[DD-PBE0 on HSE06 geometries] rutile TiO2 (space group P42/mnm), Ta on Ti's site, charge 0, spin 1/2, about C2v symmetry, nucleus: Ta with 6 O at 1.96 to 1.99 Å, part of the defect, 8.86 Å from the atom with the most spin (remark: the defect's images may have set the spin's place): Voronoi spin population of the atom = 0.001 electrons
[DFT (r2SCAN)] a-In–Ga–Zn–O with cation ratio In:Ga:Zn = 1:3:6, O atom (bonded to 3 Ga; 3.99 Å from the defect) at interstitial H (charge -1; as a hydroxyl; nearest metals Zn at 2.4 Å, Ga at 2.4 Å, Zn at 2.5 Å, Zn at 2.6 Å and Ga at 2.6 Å) (remark: not checked against measurements; a learned potential made the glass; metals trap two of the electrons, and in HSE06 such forms are almost never as stable as charge +1; includes a lasting rearrangement of the glass; without the cell's charged background, about 0.2 eV higher per unit of positive charge; with the core hole its sign may differ): initial-state chemical shift of the O 1s binding energy from its mean in the defect-free film = 0.56 eV, initial-state chemical shift of the O 1s XPS binding energy from the same atom's defect-free value = 0.03 eV
[LC-ωPBE-D3(BJ)/SMD//B3LYP-D4] aqueous-phase F⁻ + SiH₃-SiH₃ step cleaving the Si-Si bond (cluster representation of silicon), 6 additional explicit H₂O, etchant at 1 mol L⁻¹, associative reaction path (remark: this method missed its lab check; in ωB97M-V/SMD it lies below a neighboring minimum, so is no barrier from that side): ΔG(TS4) vs. separated reactants (H transfer, 25 °C) = 90.6 kJ/mol
[HSE06 ΔSCF on r²SCAN+rVV10 geometries] amorphous InGaZnO4 with 6.9 OH per nm², surface Zn atom (bonded to 4 O; 2.5 Å below the adsorbate-free surface's top heavy atom) beside the adsorbed product of the step O-In(acac)2* + H2O → O-In(OH)(acac)* + Hacac (earlier: In(acac)3 binds at O-H and loses acac as Hacac), coverage 0.86 per nm² (remark: its lab check passed, but had no case like this; one small patch, and a learned potential made the glass; the surface is metastable, as it has a lower form; the product may have lower forms): Zn 2p3/2 relative binding energy (substrate line set to zero) = 0.03 eV